Calculated properties

Crystal	Symmetry	System	Theory	Remark	Result
amorphous TiO2 network	-	reaction Ti-O + HF → Ti-F + H-O of one molecule with one Ti-O bond, after reaction at a single typical 1.92 Å bond, target Ti originally 6-fold coordinated by O, leaving O 3-fold by Ti at 97° and 155° to the bond	r2SCAN+rVV10	a learned potential made the glass; the molecule splits at another bond first; the attacked bond doesn't fully break	internuclear distance r between the attacked titanium and the leaving oxygen 2.06 Å; Ti–F distance (attacked atom to the molecule's F) 1.86 Å; F–H distance (F from the molecule, H the transferred atom) 3.16 Å; interatomic distance between the departing O and the migrating H 0.98 Å
the reaction O2* → 2 O* on Ru(10-15) precovered with 5.9 C2H5 per nm²	-	1.35 nm² cell	harmonic transition-state theory on optB88-vdW//rev-vdW-DF2	the same calculation in rev-vdW-DF2 missed its lab check on clean surfaces' barriers; the layer has a lower arrangement that the search missed; the layer rearranges into a higher form than its reference, and a lower one may exist; the search may have missed a lower arrangement of the layer; any barrier to entering the layer is left out	log10 of the reactive sticking probability at 300 °C, assuming no blocking by the layer 0.0
*NHN → *N2 + *H on the Hf/N-terminated HfN(100) facet	-	-	harmonic transition-state theory on rev-vdW-DF2	this method missed its lab check on barriers; the program warned about an electronic state	log10(kf/s⁻¹) at 200 °C 5.3; log10(kf/s⁻¹) at 300 °C 6.6; log10(kf/s⁻¹) at 400 °C 7.6; log10 of the site-normalized backward rate constant in s⁻¹ at unit coverages, 300 °C 1.5
O-deficient, La-doped monoclinic ZrO2 (P21/c), 6.25% of cation sites holding La and 1.56% of O sites empty for charge neutrality	-	epitaxially strained to the (001) plane of the polar phase at +3% biaxial strain, in its own lowest-energy orientation, single Zr30La2O63 SQS	DFT-r2SCAN	not checked against measurements	εr^S (static, mean) 21.7; clamped out-of-plane static permittivity, with the long and twofold axes both in the film plane 23.8; one third of the trace of the optical dielectric tensor 4.79; smallest eigenvalue of the static εr tensor at zero strain change 18.6; second-largest principal static permittivity at constant strain 22.7; largest principal static εr at constant strain 23.8
missing O atom near the interface of amorphous HfO2 with amorphous InGaZn4O7	-	0.6 Å into the amorphous InGaZn4O7 from interface 1, total charge 0, reaction: the O vacancy + H2 → 2 H on its cations	DFT-HSE06	one path at one site in one model; the H2 is bound to the site; the reactants have a lower arrangement; not checked against measurements	energy of the reaction-path starting point relative to the neutral site and H2 at infinite separation 1.29 eV
initially bare W(110), after adsorbing 14.2 O per nm²	-	removal of one surface atom as WO3(g), 0.85 nm² cell	r2SCAN+rVV10	not checked against measurements; an upper bound	lowest removal energy found among the sites, with any ligands supplied by the surface 10.09 eV
amorphous SiO2 with 4.1 OH/nm²	-	reaction O-H* + Hf(OiPr)4 → O-Hf(OiPr)3* + iPrOH (Hf(OiPr)4 = tetraisopropoxohafnium) at a full inhibitor layer of bis(dimethylamino)dimethylsilane (bound by SiMe2(NMe2)2 + H* → SiC4H12N* + C2H7N; 2.1 per nm²), less one molecule per cell,, slab cell with a surface area of 1.45 nm²	r2SCAN+rVV10	not checked against measurements; an unconfirmed saddle; crowded by its periodic images; one patch of a glass that a learned potential made; the reference layer relaxed to a lower form; the slab has a lower form	ΔE‡ (from the adsorbed state) 0.15 eV
initially bare Cu(110), after adsorbing 16.7 N per nm²	-	reaction NH3(g) → N(surface) + 3/2 H2(g), 0.72 nm² cell	RPBE//r2SCAN+rVV10	r2SCAN+rVV10 missed its lab check; a rebuilt layer, which a real surface needn't reach; the slab may be too thin	mean ΔE_rxn from zero up to this coverage 2.14 eV
HfO2(-111) (monoclinic, hydroxylated, 2.3 terminal OH nm⁻² + 2.3 bridging OH nm⁻²)	-	C atom (bonded to 3 H and C) of intact adsorbed BuSH, adsorption density 0.76 nm⁻²	PBEsol ΔSCF on r2SCAN+rVV10 geometries	its lab check passed, but had no case like this	C 1s core-level binding energy (CLBE, from the surface's pre-adsorption vacuum level, aligned to one measured peak) 289.57 eV
hydroxylated α-Al2O3(0001) (15.3 bridging OH/nm²)	-	band of the O-H stretch of OH bonded to two Al (the lower in wavenumber of 2 such; one mode per cell) at the reacting site before the step O-H* + SiH2Cl2 → O-SiH2Cl* + HCl, A_cell = 1.4 nm²	r2SCAN+rVV10	not checked against measurements	IR intensity per cell with the field normal to the surface 7.3 km/mol
P42/nmc tetragonal ZrO2, Bi on 6.25% of cation sites, compensating O vacancies on 1.56% of O sites	-	zero pressure, one Zr30Bi2O63 SQS	DFT-PBEsol	the same calculation in r2SCAN+rVV10 missed its lab check	εr^S (static, mean) 51.4; smallest eigenvalue of the static εr tensor at zero strain change 22.4; second-largest principal static permittivity at constant strain 58.2; largest principal static εr at constant strain 73.7
Si2H6* dissociation to SiH3SiH2* + H* on O/Mo(110) with 10.7 O atoms/nm²	-	lateral cell area: 1.12 nm²	harmonic transition-state theory on RPBE//rev-vdW-DF2	the layer has a lower arrangement that the search missed; the barrier may be too low, as DFT didn't follow the whole path; any barrier to entering the layer is left out	log10 of the reactive sticking probability at 300 °C, assuming no blocking by the layer -10.3
InGaZnO4 (amorphous, low density, 5.24 g/cm³)	-	Zn atom (neighbours O at 1.87 and 1.91 Å; nearest metal In at 2.91 Å; 1.84 Å from the defect) at an O vacancy holding one H (charge 0; as H on metal; the missing O was bonded to 1 In and 2 Zn; nearest metals Zn at 1.8 Å, In at 1.9 Å, Zn at 2.1 Å, Zn at 2.5 Å and Zn at 3.2 Å)	HSE06 on r2SCAN geometries	a learned potential made the glass; this form is never the stable one in HSE06	local s spin magnetization inside the PAW sphere 0.047 electrons; p-electron spin moment of the atom within its PAW sphere 0.047 electrons; d contribution to the atomic spin moment inside the PAW sphere 0.009 electrons
Co	P63/mmc	decohesion at a (0001) layer of interstitial hydrogen atoms, Γ_H = 6.37 nm⁻² (1 per 3 primitive 2D cells), cell charge q = 0, cleaved between atomic planes spaced by 1.98 Å	DFT-PBEsol	-	rigid decohesion energy at an opening of 0.25 Å 0.404 J/m2; rigid decohesion energy at an opening of 0.45 Å 1.031 J/m2; rigid decohesion energy at an opening of 0.52 Å 1.268 J/m2; rigid decohesion energy at an opening of 0.65 Å 1.704 J/m2; rigid decohesion energy at an opening of 0.9 Å 2.468 J/m2; rigid decohesion energy at an opening of 1.4 Å 3.529 J/m2
amorphous In-Ga-O with In:Ga = 2:1	-	In atom (bonded to 6 O; 3.76 Å from the defect) at interstitial H (charge -1; as H on metal; nearest metals In at 1.8 Å, In at 2.2 Å, Ga at 2.3 Å, In at 2.6 Å and Ga at 3.5 Å)	DFT-r2SCAN	not checked against measurements; a learned potential made the glass; usually not the lowest form at this charge; without the cell's charged background, about 0.2 eV higher per unit of positive charge; with the core hole its sign may differ	initial-state indium 1s core-electron binding energy minus its mean value in the film without defects 0.14 eV; In 1s binding energy shift in the initial-state approximation, relative to the same atom without the defect 0.02 eV
atomic Br adsorbed on Si-terminated C54-TiSi2(111) precovered with 18.4 Si per nm²	-	1.36 nm² cell	optB88-vdW//rev-vdW-DF2	the same calculation in rev-vdW-DF2 missed its lab check on clean surfaces; the surface itself rearranges; the layer rearranges into a lower form than its reference; an adsorbed state may be short-lived; the layer is metastable	ΔE_ads (negative for stable adsorption) -3.83 eV; adsorption energy difference from the bare surface (positive if weaker) -0.98 eV
ring-closed CH2CH2CHCHCH adsorbed on the silicon-terminated (10-12) face of NbSi2	-	-	RPBE//rev-vdW-DF2	the same calculation in rev-vdW-DF2 missed its lab check	E_form using CH4 gas and H2 gas as references 5.70 eV
gas-phase reaction MnCp(C2H4)(CO)2 → MnCp(CO)2 + C2H4	-	-	a collision-limit estimate on ωB97M(2)//PBE0-D3(BJ)	not checked against measurements; far from the other functionals; a ground state's spin is unsure	upper-bound log10 k(p→∞) at 200 °C, with k in s⁻¹ -5.8; upper-bound log10 k(p→∞) at 300 °C, with k in s⁻¹ -1.3; upper-bound log10 k(p→∞) at 400 °C, with k in s⁻¹ 1.8
gas-phase oxidative addition WCp2 + H2 → WH2Cp2	-	-	PBE0-D3(BJ)//ωB97X-D3(BJ)	the same calculation in ωB97M-V missed its lab check on activation energies; strong spin-orbit coupling is left out	TS enthalpy relative to isolated reactants (triplet surface, T = 298 K) 63.0 kJ/mol
dissociative electron attachment to gas-phase SiCl2Br yielding SiCl2⁻ + Br	-	-	PBE0-D3(BJ)//ωB97X-D3(BJ)	not checked against measurements	thermochemical threshold Eth(0 K) 1.03 eV
Ce-doped t-ZrO2 (P42/nmc, 12.5% Ce on cation sites)	-	epitaxially strained to the (111) plane of the polar phase at 0% biaxial strain, in its own lowest-energy orientation, single Zr28Ce4O64 SQS	r2SCAN+rVV10	-	average volume per cation 34.50 Å³; mean of the two in-plane normal stresses (positive in tension) 0.8 GPa
Zn and Si co-doped wurtzite GaN (16.7% and 16.7% of cation sites, respectively)	-	zero pressure, one Ga32Zn8Si8N48 SQS	DFT-HSE06	not checked against measurements	a-axis length 3.157 Å; c lattice parameter 5.131 Å
wurtzite AlN	P63mc	As(Al) defect, lowest-energy configuration for each charge state	DFT-HSE06	not checked against measurements	(0/2-) level relative to the valence band maximum 4.57 eV; pressure coefficient of the (0/-2) transition level relative to the valence band maximum 22 meV/GPa; pressure coefficient of the depth of the (0/-2) charge transition level below the conduction band edge 22 meV/GPa
Br loss from MoO2Br* to give MoO2* and Br* on the Si-terminated (10-11) facet of hexagonal-phase MoSi2	-	-	rev-vdW-DF2	this method missed its lab check	activation barrier relative to the adsorbed reactant 0.58 eV